First-principles data

I atom transfer from adsorbed SiFI to the Si-terminated CoSi₂(111) surface, leaving SiF* by RPBE//rev-vdW-DF2 (remark: not checked against measurements) → ΔEr (each adsorbed species calculated separately) -0.40 eV
GaN(101̄0) surface terminated by one NH₂ per top-layer Ga and one H per top-layer N, reaction N-GaMe2* + H → N-GaMe* + CH4 (ligand's removal by a hydrogen atom; following N-H* + GaMe3 → N-GaMe2* + CH4; the grafted Ga is bonded to one N and one NH2 of the surface), 0.99 nm² surface cell by rev-vdW-DF2//r²SCAN+rVV10 (remark: not checked against measurements) → reaction energy with both reactants and products at infinite separation -1.78 eV, reaction energy ΔE, separated reactants → separated products, at the most favorable site found -1.83 eV, energy of reaction from isolated reactants to adsorbed products, before any product desorbs -1.89 eV, energy needed to release the adsorbed product into the gas phase 0.11 eV